Relaxed structures from a DFT study of an N vacancy near the interface of Si2N2O on Si(001)

They can include metastable forms and reference structures, such as a clean host or a free molecule. Learned potentials proposed many of the starting structures, and made any amorphous part.

A periodic cell (H8N49O25Si161, charge +1), relaxed in r2SCAN:
243
Lattice="11.5491 0 0 0 11.5491 0 -0.0578 0.2343 28.0609" pbc="T T T"
N 11.331 0.217 0.133
O 7.354 7.55 0.107
N 3.496 3.316 0.333
Si 9.517 3.893 0.746
Si 6.544 11.479 0.686
Si 1.376 0.319 0.884
Si 5.093 3.699 0.9
Si 5.882 7.671 0.873
Si 1.366 7.78 0.906
Si 9.713 0.083 0.971
Si 10.479 7.806 0.988
Si 2.079 4.014 1.131
Si 1.898 9.81 2.046
Si 5.824 1.822 2.097
Si 9.628 5.869 2.079
Si 5.963 9.66 2.127
Si 5.582 5.72 2.159
Si 9.543 2.042 2.254
Si 1.926 5.981 2.349
Si 9.764 9.671 2.253
Si 1.673 2.078 2.401
Si 7.642 5.82 3.433
Si 3.894 9.767 3.389
Si 3.811 1.923 3.476
Si 7.633 1.994 3.585
Si 11.481 5.78 3.593
Si 7.796 9.624 3.578
Si 0.095 9.75 3.622
Si 11.372 2.039 3.745
Si 3.829 5.934 3.677
Si 7.702 0.042 4.911
Si 3.829 0.058 4.887
Si 3.834 3.889 4.861
Si 7.673 3.946 4.888
Si 7.685 7.705 4.91
Si -0.011 7.767 4.918
Si 3.867 7.898 4.913
Si 11.517 0.078 5.017
Si 11.48 3.952 5.043
Si 5.745 3.944 6.243
Si 1.929 0.082 6.299
Si 5.76 0.07 6.255
Si 9.581 0.057 6.334
Si 1.929 3.904 6.269
Si 9.544 3.945 6.33
Si 1.926 7.79 6.275
Si 5.771 7.808 6.297
Si 9.606 7.752 6.295
Si 5.763 2.019 7.607
Si 1.936 5.834 7.617
Si 5.736 5.848 7.635
Si 1.921 2.008 7.654
Si 9.583 2.006 7.663
Si 9.588 5.846 7.688
Si 1.902 9.707 7.655
Si 5.764 9.732 7.659
Si 9.577 9.683 7.678
Si 3.849 2.034 8.992
Si 7.66 2.017 9.011
Si 11.527 2.012 9
Si 0.004 5.811 8.99
Si 3.823 5.826 9.013
Si 7.652 5.842 9.026
Si 3.833 9.725 9.018
Si 7.66 9.73 9.049
Si 11.528 9.703 9.016
Si -0.005 7.741 10.323
Si 3.824 7.765 10.329
Si -0.021 0.103 10.366
Si 3.839 0.137 10.363
Si 7.663 0.128 10.403
Si -0.012 3.908 10.406
Si 3.819 3.914 10.417
Si 7.666 3.911 10.411
Si 7.646 7.775 10.354
Si 9.606 7.756 11.647
Si 9.61 0.119 11.734
Si 1.914 0.173 11.719
Si 5.722 7.734 11.7
Si 1.911 7.774 11.686
Si 5.732 0.139 11.768
Si 1.894 3.909 11.812
Si 5.74 3.891 11.787
Si 9.606 3.903 11.778
Si 5.695 9.684 12.976
Si 9.606 9.68 12.975
Si 1.9 9.753 12.954
Si 5.757 5.826 13.105
Si 1.92 5.889 13.103
Si 9.578 5.883 13.059
Si 9.646 1.986 13.196
Si 1.886 2.005 13.255
Si 5.729 2.022 13.251
Si 7.637 9.572 14.237
Si 3.779 9.693 14.327
Si -0.003 9.846 14.287
Si 11.498 6.004 14.387
Si 3.854 5.811 14.483
Si 7.682 5.807 14.469
Si 7.722 1.95 14.558
Si -0.03 2.048 14.694
Si 3.793 1.996 14.688
Si 3.802 7.798 15.712
Si -0.008 8.011 15.664
Si 7.592 11.381 15.656
Si 0.012 4.199 15.845
Si 7.587 7.77 15.756
Si 7.837 3.928 15.9
Si 3.779 11.449 15.878
Si 3.802 4.016 16.047
Si 11.43 11.51 15.96
Si 9.566 8.231 16.896
Si 5.766 10.691 16.981
Si 1.884 7.871 17.056
Si 5.64 8.192 17.107
Si 5.884 3.74 17.171
Si 1.845 11.121 17.242
Si 9.344 11.14 17.164
Si 9.765 4.435 17.333
Si 1.818 4.64 17.31
O 9.209 1.023 17.997
N 1.747 6.304 18.008
N 1.99 9.45 17.956
N 9.133 9.605 18.062
N 6.062 2.279 18.2
H 10.086 3.361 18.298
O 1.506 3.523 18.494
Si 9.837 6.612 18.461
O 5.338 7.34 18.527
N 2.03 0.701 18.566
N 6.273 4.75 18.586
Si 5.905 0.619 18.744
N 8.343 7.165 19.15
Si 1.739 2.213 19.418
Si 5.492 5.991 19.431
Si 3.56 0.487 19.534
Si 8.736 1.49 19.456
Si 6.606 3.322 19.466
Si 8.4 8.858 19.485
Si 1.191 6.577 19.649
N 11.132 7.163 19.578
Si 1.901 9.48 19.666
N 7.322 0.559 19.861
N 3.365 2.134 19.994
N 8.199 3.066 19.951
H 7.992 6.666 19.961
N 4.097 5.2 20.061
O 6.918 9.375 20.053
O 0.348 9.743 20.135
N 2.252 7.897 20.332
O 10.012 1.167 20.419
N 2.91 10.659 20.495
Si 4.107 3.476 20.688
Si 11.018 8.481 20.693
O 5.701 3.172 20.828
N 1.312 5.348 20.793
N 0.762 2.499 20.901
O 6.363 6.319 20.856
N 9.394 8.88 20.911
Si 2.957 5.49 21.292
Si 6.039 9.521 21.423
Si 10.8 2.051 21.536
Si 7.41 0.394 21.555
N 4.82 8.358 21.633
Si 8.396 3.287 21.671
O 10.01 3.48 21.78
Si 1.296 3.906 21.771
N 3.016 3.892 21.894
Si 3.111 8.074 21.86
N 5.935 11.132 21.95
H 7.69 4.461 22.16
Si 5.912 7.132 22.182
O 0.054 8.163 22.179
Si 2.525 10.82 22.16
N 8.615 11.002 22.305
Si 8.836 9.354 22.427
N 7.98 1.79 22.479
N 3.025 6.553 22.609
N 7.13 8.57 22.577
O 1.124 11.463 22.634
N 2.613 9.298 22.904
O 3.598 11.737 22.878
N 10.726 1.363 23.143
Si 5.131 0.327 23.272
Si 9.096 0.732 23.383
N 5.168 2.036 23.378
N 0.768 4.245 23.436
H 6.038 2.539 23.491
N 5.393 6.198 23.53
H 6.842 8.817 23.532
Si 11.15 8.063 23.727
Si 0.801 1.026 23.793
N 2.165 2.094 23.933
O 7.927 6.185 23.893
N 9.783 9.151 23.868
N 10.53 6.516 23.951
Si 3.745 5.901 24.06
Si 3.838 2.556 24.298
Si 11.308 5.107 24.438
N 3.458 4.257 24.472
Si 2.222 9.379 24.57
Si 1.844 3.623 24.659
Si 6.549 5.899 24.697
Si 9.208 5.969 24.84
N 0.934 8.213 24.806
N 5.475 11.323 24.835
H 1.801 10.717 24.854
N 8.519 11.565 24.878
N 9.849 4.374 25.026
H 5.188 10.397 25.135
O 6.68 4.398 25.235
Si 9.2 10.036 25.253
O 0.518 0.641 25.352
N 3.238 6.754 25.46
O 3.484 9.286 25.656
O 6.4 7.054 25.834
N 0.672 5.544 25.878
Si 1.531 6.989 25.884
N 4.102 2.016 25.955
O 8.047 9.149 25.996
Si 5.413 0.94 26.098
N 6.853 1.918 26.162
N 9.793 1.734 26.295
N 1.592 3.203 26.327
O 8.897 6.674 26.271
O 10.384 10.471 26.278
Si 8.261 0.962 26.367
Si 10.977 0.464 26.507
Si 9.755 3.429 26.455
Si 6.897 3.571 26.641
Si 7.681 7.703 26.616
Si 3.559 7.976 26.647
Si 2.922 2.408 27.135
Si 0.797 4.412 27.255
N 8.374 3.842 27.408
N 1.991 7.727 27.378
O 5.759 4.223 27.538
O 5.432 11.627 27.483
H 10.014 8.198 27.637
N 10.787 3.984 27.692
O 4.72 8.104 27.725
O 2.397 0.985 27.772
N 8.147 0.263 27.994

A periodic cell (H8N49O25Si161, charge +1), relaxed in r2SCAN:
243
Lattice="11.5491 0 0 0 11.5491 0 -0.0578 0.2343 28.0609" pbc="T T T"
N 11.332 0.182 0.137
O 7.362 7.519 0.114
N 3.508 3.285 0.314
Si 6.54 11.443 0.644
Si 9.52 3.86 0.731
Si 1.381 0.294 0.884
Si 5.102 3.668 0.889
Si 5.883 7.635 0.871
Si 1.371 7.75 0.895
Si 9.709 0.06 0.967
Si 10.48 7.787 0.986
Si 2.091 3.986 1.114
Si 1.895 9.787 2.043
Si 5.818 1.791 2.084
Si 9.629 5.845 2.07
Si 5.954 9.641 2.109
Si 5.582 5.692 2.162
Si 9.539 2.024 2.252
Si 1.925 5.954 2.342
Si 9.76 9.654 2.254
Si 1.671 2.063 2.396
Si 7.643 5.81 3.433
Si 3.889 9.764 3.388
Si 3.805 1.922 3.479
Si 7.624 1.986 3.579
Si 11.479 5.775 3.594
Si 7.785 9.621 3.572
Si 0.091 9.748 3.624
Si 11.369 2.043 3.746
Si 3.825 5.927 3.677
Si 7.693 0.04 4.912
Si 3.819 0.06 4.891
Si 3.819 3.892 4.876
Si 7.664 3.94 4.891
Si 7.677 7.704 4.909
Si 11.532 7.767 4.924
Si 3.859 7.896 4.913
Si 11.51 0.082 5.02
Si 11.471 3.956 5.055
Si 1.918 0.102 6.311
Si 5.75 0.082 6.258
Si 9.571 0.07 6.34
Si 1.914 3.928 6.298
Si 5.735 3.955 6.25
Si 9.532 3.957 6.345
Si 1.919 7.807 6.285
Si 5.762 7.817 6.298
Si 9.596 7.765 6.302
Si 5.749 2.033 7.614
Si 5.724 5.864 7.643
Si 1.902 2.029 7.679
Si 9.568 2.019 7.68
Si 1.92 5.868 7.653
Si 9.571 5.866 7.706
Si 1.891 9.729 7.668
Si 5.753 9.746 7.662
Si 9.565 9.7 7.689
Si 7.64 2.039 9.026
Si 11.504 2.044 9.033
Si 3.839 2.061 9.008
Si 3.823 5.86 9.039
Si 7.63 5.873 9.045
Si 11.527 5.866 9.029
Si 11.516 9.738 9.03
Si 3.826 9.755 9.027
Si 7.643 9.757 9.06
Si 11.507 0.127 10.396
Si 3.833 0.166 10.38
Si 7.638 0.154 10.422
Si 3.818 3.942 10.438
Si 7.643 3.94 10.425
Si 11.519 3.957 10.433
Si 3.823 7.81 10.353
Si 7.615 7.812 10.377
Si 11.502 7.807 10.377
Si 1.908 0.194 11.734
Si 1.904 7.804 11.698
Si 9.542 7.857 11.709
Si 5.714 0.184 11.805
Si 9.577 0.157 11.761
Si 1.892 3.935 11.829
Si 5.733 3.928 11.826
Si 9.575 3.979 11.794
Si 5.71 7.812 11.754
Si 1.89 9.774 12.969
Si 1.911 5.917 13.113
Si 5.729 5.886 13.123
Si 9.528 5.969 13.088
Si 5.658 9.764 13.065
Si 9.462 9.774 13.09
Si 9.653 2.05 13.177
Si 1.907 2.024 13.271
Si 5.747 2.057 13.304
Si 11.5 9.815 14.24
Si 11.477 5.995 14.377
Si 3.735 9.724 14.4
Si 3.839 5.835 14.511
Si 7.623 6.005 14.508
Si 7.497 9.808 14.487
Si 7.779 2.074 14.578
Si 3.801 2.017 14.742
Si -0.027 2.053 14.671
Si 11.481 7.993 15.635
Si 7.881 4.09 15.833
Si 0.038 4.183 15.831
Si 3.739 7.811 15.757
Si 7.449 7.947 15.903
Si 11.412 11.477 15.856
Si 7.649 11.675 15.926
Si 3.664 11.473 15.952
Si 3.842 4.037 16.079
Si 9.537 8.258 16.899
Si 1.793 7.821 17.047
Si 5.993 3.797 17.12
Si 1.679 11.07 17.208
Si 9.497 11.168 17.183
Si 9.781 4.477 17.283
Si 1.833 4.593 17.318
Si 5.427 8.269 17.32
N 1.849 9.398 17.945
Si 4.841 10.711 17.868
O 9.606 1.078 18.005
N 6.268 2.283 18.031
N 1.703 6.252 18.003
Si 6.609 0.582 18.08
N 9.189 9.63 18.081
H 10.05 3.409 18.26
Si 9.823 6.597 18.43
O 1.531 3.459 18.494
N 1.747 0.599 18.578
N 6.366 4.705 18.598
O 5.238 7.231 18.605
N 8.319 7.149 19.101
Si 3.309 0.224 19.372
Si 8.973 1.487 19.426
Si 1.706 2.125 19.399
Si 6.707 3.226 19.395
Si 5.509 5.877 19.453
Si 8.412 8.84 19.464
N 7.589 0.472 19.631
N 11.098 7.04 19.607
Si 1.173 6.487 19.657
Si 1.775 9.386 19.661
N 3.399 1.906 19.854
N 8.3 3.017 19.923
H 7.979 6.661 19.923
N 4.132 5.016 19.989
O 6.922 9.339 20.007
O 0.234 9.641 20.129
N 2.203 7.824 20.311
O 10.131 1.1 20.481
N 2.755 10.553 20.503
Si 4.135 3.264 20.587
O 5.74 2.974 20.702
Si 10.966 8.36 20.713
N 1.366 5.249 20.777
N 0.807 2.428 20.921
O 6.337 6.257 20.883
N 9.347 8.758 20.928
Si 3.03 5.343 21.235
Si 7.479 0.336 21.365
Si 6.023 9.503 21.358
Si 10.859 2.008 21.598
Si 8.444 3.237 21.639
N 4.803 8.339 21.586
O 10.054 3.436 21.806
N 3.069 3.73 21.82
Si 1.345 3.825 21.768
Si 3.098 7.999 21.815
N 5.954 11.153 21.781
H 7.707 4.398 22.123
Si 5.888 7.12 22.178
O 0.045 8.083 22.185
Si 2.488 10.733 22.171
N 8.617 10.941 22.244
N 8.001 1.718 22.372
Si 8.807 9.295 22.423
N 3.089 6.448 22.527
N 7.087 8.564 22.565
O 1.108 11.375 22.697
O 3.618 11.655 22.791
N 2.607 9.202 22.899
Si 5.157 0.305 23.153
N 10.729 1.311 23.185
Si 9.078 0.665 23.334
N 5.163 2.006 23.311
H 6.027 2.527 23.381
N 0.798 4.199 23.421
N 5.402 6.195 23.542
H 6.776 8.837 23.506
Si 11.14 8.015 23.733
Si 0.804 0.962 23.831
N 2.169 2.033 23.925
O 7.94 6.156 23.896
N 9.765 9.099 23.86
Si 3.757 5.851 24.031
N 10.536 6.463 23.952
Si 3.846 2.503 24.26
N 3.47 4.204 24.43
Si 11.318 5.052 24.42
Si 2.237 9.311 24.567
Si 1.861 3.57 24.651
Si 6.56 5.877 24.698
N 5.494 11.296 24.729
Si 9.217 5.919 24.845
N 0.922 8.174 24.814
H 1.849 10.66 24.849
N 8.512 11.517 24.844
N 9.858 4.32 25.014
H 5.207 10.368 25.024
O 6.681 4.368 25.221
Si 9.195 9.995 25.241
O 0.558 0.582 25.393
N 3.225 6.705 25.425
O 3.506 9.226 25.646
O 6.412 7.014 25.848
N 4.116 1.963 25.921
N 0.673 5.493 25.867
Si 1.525 6.94 25.876
Si 5.435 0.89 26.026
O 8.052 9.11 26.001
N 6.867 1.881 26.116
Si 8.27 0.92 26.336
N 9.804 1.683 26.276
N 1.612 3.161 26.317
O 8.91 6.629 26.276
O 10.377 10.433 26.266
Si 9.766 3.377 26.443
Si 10.982 0.415 26.514
Si 6.904 3.53 26.619
Si 7.696 7.663 26.624
Si 3.568 7.915 26.632
Si 2.945 2.365 27.118
Si 0.805 4.366 27.243
N 8.382 3.794 27.39
N 2.001 7.671 27.369
O 5.464 11.567 27.409
O 5.774 4.179 27.529
H 10.008 8.188 27.639
N 10.796 3.932 27.683
O 4.722 8.038 27.718
O 2.413 0.954 27.776
N 8.151 0.237 27.974

A periodic cell (H8N49O25Si161, net moment 1 μB), relaxed in r2SCAN:
243
Lattice="11.5491 0 0 0 11.5491 0 -0.0578 0.2343 28.0609" pbc="T T T"
O 7.315 7.482 0.069
N 11.323 0.186 0.16
N 3.49 3.291 0.372
Si 9.482 3.918 0.741
Si 6.535 11.486 0.73
Si 5.863 7.649 0.847
Si 1.366 0.285 0.91
Si 5.084 3.69 0.93
Si 1.338 7.734 0.908
Si 9.702 0.085 0.992
Si 10.455 7.8 0.991
Si 2.07 3.997 1.152
Si 1.892 9.774 2.045
Si 5.825 1.825 2.135
Si 9.608 5.875 2.095
Si 5.96 9.637 2.121
Si 5.562 5.721 2.172
Si 9.537 2.06 2.254
Si 9.757 9.668 2.261
Si 1.663 2.061 2.418
Si 1.908 5.961 2.371
Si 7.627 5.83 3.444
Si 3.894 9.758 3.384
Si 3.805 1.929 3.493
Si 7.641 2.009 3.604
Si 11.464 5.779 3.611
Si 7.79 9.623 3.579
Si 0.092 9.741 3.624
Si 3.817 5.939 3.691
Si 11.36 2.049 3.756
Si 7.708 0.045 4.909
Si 3.833 0.054 4.883
Si 3.832 3.897 4.877
Si 7.681 3.961 4.904
Si 7.686 7.714 4.918
Si 11.537 7.77 4.929
Si 3.868 7.906 4.918
Si 11.518 0.078 5.014
Si 11.479 3.957 5.063
Si 5.767 0.078 6.247
Si 5.751 3.959 6.25
Si 1.935 0.091 6.291
Si 9.585 0.063 6.335
Si 1.931 3.924 6.287
Si 1.933 7.808 6.278
Si 5.775 7.821 6.298
Si 9.607 7.768 6.303
Si 9.549 3.965 6.355
Si 5.781 2.027 7.598
Si 1.949 5.864 7.628
Si 5.75 5.868 7.637
Si 1.937 2.014 7.651
Si 9.594 2.013 7.667
Si 9.6 5.876 7.707
Si 1.915 9.726 7.655
Si 5.777 9.747 7.655
Si 9.585 9.699 7.686
Si -0.003 2.023 8.995
Si 3.873 2.044 8.979
Si 7.671 2.03 9.012
Si 0.023 5.871 9.004
Si 3.845 5.854 9.018
Si 7.659 5.873 9.037
Si -0.004 9.733 9.012
Si 3.851 9.748 9.013
Si 7.666 9.753 9.053
Si 3.851 7.798 10.331
Si 0.006 0.117 10.372
Si 7.679 0.147 10.412
Si 3.876 0.156 10.36
Si 0.021 3.942 10.365
Si 3.858 3.927 10.393
Si 7.684 3.933 10.403
Si 0.018 7.806 10.356
Si 7.65 7.81 10.368
Si 9.632 0.141 11.733
Si 1.957 0.189 11.71
Si 9.65 3.945 11.727
Si 1.958 7.831 11.706
Si 5.732 7.782 11.728
Si 9.608 7.828 11.66
Si 5.756 0.169 11.789
Si 1.927 3.932 11.759
Si 5.763 3.913 11.787
Si 1.964 5.897 13.049
Si 9.615 5.921 13.006
Si 5.713 9.731 13.028
Si 9.58 9.736 13.032
Si 1.998 9.806 13.004
Si 9.703 2.04 13.137
Si 5.764 5.855 13.098
Si 1.925 2.043 13.202
Si 5.768 2.054 13.269
Si 0.042 9.835 14.244
Si 0.001 5.979 14.314
Si 7.724 5.868 14.398
Si 7.607 9.685 14.356
Si 7.82 2.029 14.513
Si 3.854 5.856 14.472
Si 3.859 9.803 14.461
Si 0.022 2.047 14.635
Si 3.786 2.064 14.669
Si 0.131 7.965 15.574
Si 3.859 7.829 15.734
Si 7.677 7.78 15.747
Si 7.646 11.559 15.737
Si 7.89 4.019 15.831
Si 0.043 4.179 15.774
Si 11.491 11.497 15.882
Si 3.813 4.066 16.038
Si 3.815 11.619 16.01
Si 9.748 8.088 16.797
Si 5.938 3.754 17.076
Si 1.948 7.844 17.076
Si 5.723 7.942 17.114
Si 9.484 11.048 17.105
Si 5.844 0.435 17.243
Si 9.812 4.35 17.281
Si 1.793 4.609 17.29
Si 1.798 11.103 17.292
N 6.06 2.118 17.831
N 9.463 9.473 17.922
N 1.762 6.268 18.002
N 2.002 9.429 18.002
O 9.333 0.787 18.116
H 10.001 3.187 18.169
O 1.307 3.476 18.406
Si 9.974 6.487 18.414
O 5.35 6.989 18.404
N 6.29 4.49 18.642
N 1.757 0.619 18.671
N 8.479 7.025 19.06
Si 3.518 0.628 19.169
O 7.055 9.223 19.175
Si 6.25 10.669 19.151
Si 6.532 2.918 19.3
Si 8.587 8.738 19.274
Si 1.558 2.199 19.391
Si 5.588 5.801 19.478
Si 8.749 1.147 19.557
N 11.181 7.127 19.578
N 3.237 2.217 19.744
Si 1.227 6.524 19.659
Si 1.935 9.414 19.722
N 8.106 2.707 19.879
H 8.131 6.598 19.913
N 7.409 11.705 19.981
N 4.187 5.081 20.138
O 0.411 9.716 20.234
N 2.247 7.822 20.342
O 10.029 0.982 20.543
Si 4.082 3.365 20.624
O 5.602 2.772 20.654
N 1.378 5.253 20.749
Si 11.009 8.448 20.703
N 3.051 10.497 20.68
O 6.373 6.426 20.81
N 9.368 8.884 20.836
N 0.68 2.476 20.913
Si 4.844 10.052 20.917
Si 3.007 5.384 21.319
Si 10.729 2.008 21.582
Si 8.243 3.109 21.573
N 4.673 8.441 21.593
Si 7.273 0.208 21.68
O 9.846 3.392 21.721
Si 1.305 3.839 21.769
N 3.028 3.762 21.888
H 7.475 4.301 21.924
Si 3.019 7.994 21.915
N 5.703 11.14 22.008
Si 5.931 7.356 22.094
O -0.007 8.065 22.187
Si 2.428 10.743 22.311
Si 8.715 9.234 22.404
N 7.867 1.676 22.497
N 8.494 10.889 22.45
N 2.947 6.465 22.621
N 7.187 8.431 22.609
O 1.056 11.501 22.638
N 2.443 9.188 22.976
N 10.654 1.366 23.204
O 3.47 11.559 23.195
H 6.71 9.024 23.293
Si 5.03 0.294 23.389
Si 9.026 0.673 23.415
N 5.058 1.999 23.416
H 5.939 2.494 23.415
N 0.738 4.205 23.394
N 5.359 6.277 23.439
Si 11.079 8.002 23.741
Si 0.747 1.057 23.832
O 7.918 6.008 23.843
N 10.48 6.447 23.946
N 9.759 9.109 23.861
N 2.105 2.123 23.98
Si 3.76 5.908 24.044
Si 3.77 2.571 24.338
Si 11.263 5.04 24.384
N 3.423 4.275 24.5
Si 6.502 5.911 24.601
Si 2.08 9.312 24.642
Si 1.796 3.683 24.721
Si 9.164 5.886 24.827
N 0.834 8.113 24.866
H 1.539 10.612 24.87
N 5.52 11.327 24.922
N 8.514 11.554 24.948
N 9.837 4.305 25.029
O 6.547 4.424 25.239
Si 9.197 10.003 25.248
H 5.296 10.389 25.23
O 0.501 0.658 25.393
N 3.231 6.774 25.436
O 6.394 7.071 25.749
O 3.333 9.319 25.74
N 0.744 5.396 25.789
Si 1.521 6.899 25.87
N 4.083 2.016 25.989
O 8.066 9.139 26.048
Si 5.41 0.966 26.146
N 6.848 1.941 26.198
O 8.869 6.633 26.24
O 10.393 10.439 26.279
Si 8.243 0.957 26.406
N 9.779 1.717 26.375
N 1.584 3.138 26.383
Si 10.956 0.433 26.533
Si 9.739 3.41 26.474
Si 6.863 3.609 26.63
Si 7.659 7.674 26.572
Si 3.506 7.967 26.655
Si 2.914 2.37 27.177
Si 0.789 4.36 27.273
N 8.352 3.873 27.397
N 1.956 7.611 27.394
O 5.407 11.674 27.546
O 5.755 4.238 27.583
H 9.986 8.166 27.641
N 10.763 4.01 27.703
O 4.684 8.102 27.719
O 2.412 0.942 27.823
N 8.126 0.261 28.037

A periodic cell (H8N49O25Si161, charge -1), relaxed in r2SCAN:
243
Lattice="11.5491 0 0 0 11.5491 0 -0.0578 0.2343 28.0609" pbc="T T T"
O 7.32 7.506 0.071
N 11.329 0.189 0.163
N 3.495 3.271 0.378
Si 9.49 3.92 0.745
Si 6.539 11.478 0.716
Si 5.864 7.643 0.849
Si 1.373 0.273 0.907
Si 5.086 3.677 0.937
Si 1.331 7.71 0.926
Si 9.704 0.079 0.985
Si 10.454 7.792 1.001
Si 2.074 3.981 1.149
Si 1.895 9.758 2.045
Si 5.835 1.809 2.13
Si 9.613 5.867 2.104
Si 5.962 9.631 2.117
Si 9.545 2.051 2.248
Si 5.572 5.711 2.172
Si 9.76 9.664 2.261
Si 1.673 2.044 2.416
Si 1.912 5.939 2.381
Si 7.632 5.815 3.448
Si 3.899 9.743 3.383
Si 3.816 1.908 3.487
Si 7.65 1.992 3.599
Si 11.47 5.759 3.616
Si 7.793 9.61 3.577
Si 0.097 9.725 3.624
Si 3.828 5.923 3.691
Si 11.368 2.026 3.751
Si 3.848 3.875 4.866
Si 7.69 3.941 4.899
Si 7.695 7.7 4.918
Si -0.002 7.752 4.929
Si 3.877 7.889 4.919
Si 3.844 11.586 4.882
Si 7.718 11.578 4.908
Si 11.527 0.06 5.015
Si 11.488 3.932 5.059
Si 5.778 0.059 6.247
Si 5.762 3.935 6.243
Si 1.947 0.071 6.29
Si 1.949 3.895 6.27
Si 9.557 3.937 6.347
Si 9.619 7.744 6.303
Si 1.941 7.785 6.279
Si 5.785 7.802 6.3
Si 9.594 11.59 6.336
Si 1.954 1.996 7.645
Si 5.794 2.008 7.597
Si 1.968 5.827 7.613
Si 5.763 5.841 7.629
Si 9.604 1.991 7.667
Si 9.615 5.843 7.699
Si 1.928 9.706 7.654
Si 5.789 9.728 7.658
Si 9.598 9.674 7.684
Si 0.014 2.002 8.985
Si 3.888 2.024 8.978
Si 7.683 2.008 9.015
Si 0.045 5.812 8.985
Si 3.859 5.826 9.007
Si 7.673 5.84 9.027
Si 0.009 9.708 9.009
Si 3.863 9.726 9.015
Si 7.682 9.725 9.052
Si 0.053 7.749 10.309
Si 3.867 7.766 10.323
Si 0.024 0.105 10.363
Si 3.886 0.139 10.359
Si 7.695 0.12 10.408
Si 0.039 3.898 10.383
Si 3.874 3.908 10.393
Si 7.702 3.91 10.409
Si 7.66 7.773 10.357
Si 9.651 7.753 11.595
Si 9.653 0.128 11.724
Si 1.967 0.174 11.71
Si 1.967 7.796 11.685
Si 5.743 7.754 11.726
Si 5.771 0.129 11.778
Si 1.955 3.897 11.776
Si 5.779 3.897 11.787
Si 9.661 3.897 11.751
Si 9.665 9.667 12.918
Si 1.975 5.874 13.048
Si 9.648 5.888 13.004
Si 5.698 9.699 13.028
Si 2.011 9.774 12.967
Si 5.777 5.832 13.116
Si 1.969 2.013 13.234
Si 5.774 2.023 13.241
Si 9.701 2 13.191
Si 7.71 9.583 14.185
Si 0.062 9.833 14.211
Si 0.023 5.983 14.333
Si 7.76 5.835 14.397
Si 3.849 5.834 14.483
Si 3.821 9.834 14.462
Si 7.77 1.978 14.551
Si 0.051 2.048 14.659
Si 3.865 2.006 14.702
Si 0.158 7.987 15.574
Si 7.734 11.39 15.605
Si 3.826 7.833 15.695
Si 7.72 7.775 15.696
Si 0.05 4.197 15.812
Si 7.912 4.001 15.857
Si 0.032 11.494 15.86
Si 3.807 4.052 16.098
Si 3.84 11.647 16.223
Si 9.769 8.165 16.784
Si 5.94 10.646 16.904
Si 5.734 8.155 16.98
Si 9.554 11.127 17.044
Si 5.965 4.029 17.135
Si 1.952 7.896 17.118
Si 9.808 4.429 17.314
Si 1.779 4.652 17.355
Si 1.788 11.152 17.429
N 9.521 9.571 17.884
O 9.246 0.887 18.011
Si 4.242 1.941 17.97
N 5.895 2.46 18.03
N 1.733 6.322 18.03
N 1.993 9.437 18.066
H 10.038 3.298 18.231
Si 9.892 6.611 18.433
O 5.401 7.339 18.408
O 1.342 3.533 18.474
N 1.401 0.667 18.637
N 6.394 4.836 18.664
N 8.394 7.251 19.025
Si 6.799 10.482 19.025
Si 1.665 2.128 19.331
Si 8.559 8.971 19.273
Si 6.586 3.268 19.382
Si 8.758 1.272 19.485
N 3.439 2.352 19.451
Si 5.555 6.097 19.456
N 11.123 7.169 19.601
Si 1.176 6.57 19.682
O 5.405 9.933 19.671
Si 1.943 9.462 19.789
N 7.44 0.268 19.934
N 8.139 2.84 19.865
H 8.012 6.839 19.871
N 4.152 5.289 20.061
O 0.403 9.738 20.292
N 2.213 7.837 20.406
O 10.048 1.064 20.451
Si 4.1 3.53 20.497
O 5.661 3.114 20.73
Si 10.987 8.485 20.731
N 1.333 5.297 20.764
O 6.321 6.63 20.834
N 3.014 10.448 20.808
N 0.808 2.443 20.909
N 9.36 8.95 20.865
Si 4.713 10.051 21.095
Si 2.975 5.48 21.281
Si 10.816 2.012 21.513
Si 7.266 0.283 21.63
Si 8.349 3.187 21.567
O 9.961 3.421 21.671
Si 1.334 3.853 21.73
N 3.063 3.82 21.789
N 4.59 8.5 21.84
H 7.65 4.411 21.95
Si 2.925 8.026 22.013
N 5.689 11.215 21.965
Si 5.887 7.439 22.193
O -0.041 8.048 22.207
N 7.893 1.748 22.448
Si 8.697 9.292 22.415
Si 2.389 10.73 22.379
N 8.461 10.948 22.433
N 2.899 6.467 22.662
N 7.163 8.505 22.677
O 1.041 11.516 22.695
N 2.301 9.19 23.079
N 10.658 1.397 23.158
H 5.857 2.549 23.182
O 3.481 11.472 23.29
Si 5.032 0.304 23.387
Si 9.029 0.725 23.378
N 5.046 2.001 23.423
N 0.753 4.213 23.37
H 6.721 9.109 23.374
N 5.348 6.282 23.468
Si 0.734 1.107 23.829
Si 11.056 8.013 23.758
O 7.907 6.037 23.86
N 9.752 9.146 23.861
N 2.108 2.148 23.969
N 10.467 6.45 23.95
Si 3.746 5.915 24.05
Si 3.766 2.583 24.333
Si 11.254 5.034 24.348
N 3.428 4.281 24.492
Si 6.494 5.927 24.622
Si 1.795 3.71 24.719
Si 1.993 9.334 24.737
Si 9.159 5.896 24.835
N 0.763 8.11 24.945
N 5.561 11.33 24.915
N 8.534 11.597 24.929
N 9.826 4.308 25.019
H 1.439 10.62 25.006
Si 9.2 10.041 25.241
H 5.256 10.414 25.224
O 6.554 4.444 25.26
O 0.48 0.731 25.394
N 3.213 6.779 25.447
N 0.759 5.359 25.758
O 6.396 7.096 25.765
O 3.274 9.329 25.81
Si 1.502 6.881 25.879
N 4.085 2.008 25.98
Si 5.423 0.973 26.131
O 8.078 9.169 26.054
N 6.853 1.955 26.208
O 8.872 6.652 26.247
O 10.395 10.47 26.278
Si 8.246 0.971 26.399
N 9.774 1.741 26.402
N 1.6 3.131 26.385
Si 10.953 0.463 26.536
Si 9.734 3.431 26.474
Si 6.865 3.62 26.64
Si 7.668 7.702 26.573
Si 3.482 7.953 26.677
Si 2.921 2.355 27.172
Si 0.798 4.347 27.265
N 8.353 3.895 27.406
N 1.942 7.562 27.42
O 5.411 11.678 27.535
O 5.752 4.239 27.593
H 9.997 8.159 27.648
N 10.766 4.032 27.698
O 4.669 8.08 27.736
O 2.418 0.926 27.819
N 8.13 0.254 28.027
